Task: estimate the r²SCAN result for YbAg2 (space group I4/mmm).
Answer: ρλ figure of merit along the worst transport axis 16.2 ×10⁻¹⁶ Ω m²